Interstitial N in InGaZnO4 (P2/m) (Ga and Zn ordered in rows, charge +3) was studied in r2SCAN meta-GGA, where its Bader charge of one Zn atom 3.1 Å from the defect center equals 1.32 e, its average net Bader charge of 2 indium atoms at a distance of 3.2 Å from the defect centre equals 1.93 e, its average net Bader charge of 2 oxygen atoms at a distance of 3.2 Å from the defect centre equals -1.28 e, its Bader charge of one O atom 3.4 Å from the defect center equals -1.29 e, its Bader charge of one O atom 4.0 Å from the defect center equals -1.30 e and its Bader charge of one O atom 4.3 Å from the defect center equals -1.29 e.
A vacancy of O in wurtzite ZnO (P63mc) (charge 0, atom: Zn with 3 O at 2.00 Å, 1.7 Å from the defect) was studied in r2SCAN meta-GGA (remark: the vacancy's electrons may be shared out unevenly), where its ground-state q_Bader(Zn) equals 0.95 e and its Δq_Bader(Zn) relative to the pristine bulk equals -0.32 e.